At the DFT (r2SCAN) level, rhombohedral In5AlP2As4 (R3) shows a volume of 26.5 Å³/atom.